{"formula": "LiScSi2O6", "sg": "C2/c", "case": "P substituting for O (4-fold site), 1 in 24", "xc": "r2SCAN0", "remark": "doubtful", "computed maximum gap around the Fermi energy [eV]": 3.173}
{"formula": "Ba2 Bi1 O6 Sc1", "sg": "#225", "case": "Sb at the Bi position (SbBi), substituted fraction x = 1/4", "xc": "PBEsol", "computed maximum gap around the Fermi energy [eV]": 1.900, "computed electronic gap between occupied and empty levels [eV]": 1.900}
{"formula": "Cd1 Se2 Te2 Zn3", "sg": "#25", "case": "As at the Se position (AsSe) (next to 4 Zn), substituted fraction x = 1/8", "xc": "r2SCAN", "computed maximum gap around the Fermi energy [eV]": 1.298, "computed electronic gap between occupied and empty levels [eV]": 0.000}
{"formula": "Sc2CdSnO6", "sg": "R3", "case": "neutral Sc vacancy (site 1 of 2), 40-atom cell", "xc": "HSE06", "computed maximum gap around the Fermi energy [eV]": 1.904, "computed electronic gap between occupied and empty levels [eV]": 1.730, "total magnetic moment per cell [Bohr magnetons]": 3, "maximum local spin moment [Bohr magnetons]": 0.710}